Formula  Case  Method  Remark  ¹⁷O quadrupolar coupling constant C_Q [MHz]  Asymmetry parameter η of the electric field gradient tensor
InGaZnO4 with an amorphous structure  O atom (neighbours Zn at 1.97 Å (which has 5 O), Zn at 2.00 Å (4 O), Zn at 2.05 Å (4 O), In at 2.07 Å (5 O); 2.44 Å from the defect) at interstitial H (charge -1; as H on metal; nearest metals Zn at 1.6 Å, Zn at 1.8 Å, In at 2.7 Å, In at 2.7 Å and Zn at 3.2 Å)  HSE06 on r2SCAN geometries  such values missed their lab check; a learned potential made the glass; usually not the lowest form at this charge; includes a lasting rearrangement of the glass  -2.74  0.64